Computed values

Bi3ScO6 [R-3], point defect O_i, growth conditions most conducive to defect formation
functional: r2SCAN with HSE06 band edges
remark: further charges may be stable
formation energy with Fermi level at valence band top (charge 0): 1.78 eV
formation energy with Fermi level at valence band top (charge -2): 3.95 eV

fluorite-type cobalt disilicide [Fm-3m], vacancy-assisted diffusion of substitutional Sn on Co sites
functional: r²SCAN
remark: In r2SCAN the search met a form with two or more host atoms on other elements' sites, 1.5 eV under the path's top
migration barrier (in all three dimensions): 3.12 eV